Calculated properties

At the RS-DDH level, AlGaSSe₂ (Imm2) (1/1 superlattice) shows a median photon energy of the optical transitions of 7.255 eV.

According to QSGW, PbSeS (P2/m) (1/1 superlattice) has a median photon energy of the optical transitions of 4.546 eV.

At the DFT (PBEsol) level, CuHg₂BSe₂S₂ (P4̄) (2/2 superlattice) shows a median photon energy of the optical transitions of 2.506 eV.

According to HSE12s, Rb₂Sn₂AsBi (P3m1) has a median photon energy of the optical transitions of 3.137 eV.

According to revPBE0, AgCuCdSnS4 (I-4) has a median photon energy of the optical transitions of 6.499 eV.

According to HSE06 hybrid DFT, Ga₄Se₄TeS (Imm2) (1/1 superlattice) has a median photon energy of the optical transitions of 6.350 eV.

According to GW (G0W0 from HSE06), ScInN₂ (Cmmm) (1/1 superlattice) has a median photon energy of the optical transitions of 6.953 eV.

At the DD-r2SCANH level, SrMgPF (P4/nmm) shows a median photon energy of the optical transitions of 6.154 eV.

At the HSE06 hybrid DFT level, LiBSe₂ (I4̄2d) shows a median photon energy of the optical transitions of 6.860 eV.

According to DFT (PBEsol), InBiV2O8 (I-4) (1 + 1 superlattice) has a median photon energy of the optical transitions of 5.520 eV and a hole effective mass (harmonic mean over directions) of 2.408 m_e.

At the DD-RSH-CAM level, KInO2 (P63/mmc) shows a median photon energy of the optical transitions of 11.77 eV.

At the HSE12s level, CuAgSc2S4 (I-4) (1 + 1 superlattice) shows a median photon energy of the optical transitions of 6.101 eV.

At the G0W0+BSE level, Al₂SeSBr₂ (Pm) shows a median photon energy of the optical transitions of 8.221 eV.

At the revM06 level, CaSb₂O₄ (C2/m) shows a median photon energy of the optical transitions of 9.158 eV.

At the sX-LDA level, KNaTe (P4/nmm) shows a median photon energy of the optical transitions of 4.880 eV.

At the evGW0@r2SCAN level, Al₂SeSCl₂ (Pm) shows a median photon energy of the optical transitions of 9.972 eV.